Computed values

PET-OMat-S (machine-learned potential) run on Mn-Fe-Co-Pt compound MnFeCo3Pt3 (Pmmm, no. 47) finished: frequency of the lowest Γ-point optical mode (negative values denote imaginary frequencies) = 102.9 cm-1
PET-OMAD-S+D3(BJ) (machine-learned potential) run on Al3PAsSb (P3m1, no. 156), +1% [11-20] uniaxial strain finished: frequency of the lowest Γ-point optical mode (negative values denote imaginary frequencies) = 49.49 cm-1
PET-OMat-S (machine-learned potential) run on ordered Ge0.125Si0.875 (Amm2, no. 38) finished: frequency of the lowest Γ-point optical mode (negative values denote imaginary frequencies) = 89.65 cm-1
DFT (PBE) run on ordered GaSb0.5As0.5 (P3m1, no. 156) finished: frequency of the lowest Γ-point optical mode (negative values denote imaginary frequencies) = 44.79 cm-1
PET-OMat-S (machine-learned potential) run on InGaPAs (R3m, no. 160), (0001)-plane biaxial strain: +1%, cell clamped out of plane finished: frequency of the lowest Γ-point optical mode (negative values denote imaginary frequencies) = 54.19 cm-1
MACE-MPA-0 (machine-learned potential) run on Zr2Ti2CN3 (R-3m, no. 166) finished: frequency of the lowest Γ-point optical mode (negative values denote imaginary frequencies) = 118.2 cm-1
PET-OMat-S (machine-learned potential) run on TaNbRu5Co (Pmm2) finished: frequency of the lowest Γ-point optical mode (negative values denote imaginary frequencies) = 104.0 cm-1
PBE+D3 run on lead tin oxide PbSnO2 (P4mm, no. 99) finished: frequency of the lowest Γ-point optical mode (negative values denote imaginary frequencies) = 94.72 cm-1
DFT (PBE) run on TiTaMo2 (Fm-3m) finished: frequency of the lowest Γ-point optical mode (negative values denote imaginary frequencies) = 181.2 cm-1
DFT (PBE) run on SnGeSi6 (P-42m) finished: frequency of the lowest Γ-point optical mode (negative values denote imaginary frequencies) = 83.87 cm-1
r2SCAN meta-GGA run on Zn4S3Se (Pm) finished: frequency of the lowest Γ-point optical mode (negative values denote imaginary frequencies) = 59.03 cm-1, ε∞ (isotropic average) = 5.616, direction-averaged n(0) = 2.370
rev-vdW-DF2 run on tungsten oxide WO2 (P6_3/mmc, no. 194) finished: frequency of the lowest Γ-point optical mode (negative values denote imaginary frequencies) = 20.40 cm-1